Calculated properties

1. F ingress at the Al-terminated (100) face of NiAl, weakest-bound of 7 F adatoms per supercell (10.6 atoms/nm²), from its preferred subsurface site in the top 2.15 Å to its preferred site 2.15 to 4.3 Å below the surface, others still adsorbed: r2SCAN+rVV10 on rescaled rev-vdW-DF2 geometries (remark: not checked against measurements; run without spin, though it may be magnetic; not the effective barrier, as the route passes a lower minimum that would trap the atom) saddle-point energy relative to the initial site, ZPE not included 2.98 eV
2. outward F diffusion step at the CoSi2(110) surface terminated by Co and Si, 4.9 F/nm² adlayer (4 per cell), initial state: weakest-bound atom at its most stable site up to 2.15 Å deep, final state: at its most stable surface site, others adsorbed throughout: BEEF-vdW on rescaled rev-vdW-DF2 geometries (remark: not checked against measurements; metastable, as a structure with a displaced host atom lies over 1 eV lower; not the effective barrier, as the route passes a lower minimum that would trap the atom) saddle-point energy relative to the initial site, ZPE not included 0.50 eV
3. outward N diffusion step at the CoSi(100) surface terminated by Co and Si, 10.3 N/nm² adlayer (8 per cell), initial state: weakest-bound atom at its most stable site up to 2.15 Å deep, final state: at its most stable surface site, others adsorbed throughout: rev-vdW-DF2 (remark: not checked against measurements; metastable, as a structure with a displaced host atom lies lower; a whole plane shifted sideways, so it may depend on the slab's size; the saddle leads to a state with a displaced host atom; not the effective barrier, as the route passes a lower minimum that would trap the atom) saddle-point energy relative to the initial site, ZPE not included 0.53 eV
4. outward F diffusion step at the NiSi(010) surface terminated by Ni and Si, b < a < c, F adlayer at 5.2 nm⁻² (3/cell), most weakly held adatom, most stable subsurface site (≤ 2.15 Å) to most stable surface site, coadsorbed atoms left on the surface: RPBE on rescaled rev-vdW-DF2 geometries (remark: not checked against measurements; a host atom moved far off its site; metastable, as a structure with a displaced host atom lies lower; the saddle leads to a state with a displaced host atom; not the effective barrier, as the route passes a lower minimum that would trap the atom) saddle-point energy relative to the initial site, ZPE not included 0.11 eV